DFT results

| formula | space group | case | functional | Sb IS vs. InSb [mm/s] | Sb Mössbauer quadrupole coupling constant e²qQ [mm/s] | V_zz(Sb) [×10²¹ V/m²] | Sb quadrupolar asymmetry parameter η_Q |
|---|---|---|---|---|---|---|---|
| Au3Sb2F18 | P21/c | 121Sb Mössbauer spectrum | r2SCAN+rVV10 | 9.66 | -5.24 | 12.0 | 0.20 |
| Ag2CuSbS4 | I-42m, tetragonal | Sb-121 Mossbauer data | r2SCAN | 0.37 | -0.44 | 1.01 | 0.00 |
| SrAgSb | P6_3/mmc, hexagonal | Sb-121 Mossbauer data | r2SCAN+rVV10 | 1.71 | 5.53 | -12.6 | 0.00 |
| LiAc2SbS6 | P2_1/c, monoclinic | Sb-121 Mossbauer data | r2SCAN | 2.89 | -2.34 | 5.33 | 0.13 |